Calculated properties

## Zn3HgW2O8 (P1)
PBEsol results
remark: doubtful: the cell and its end members may not have kept one structure
excess enthalpy over a mechanical mixture of C2/c Zn2WO4 and C2/c Hg2WO4: -44.11 meV atom⁻¹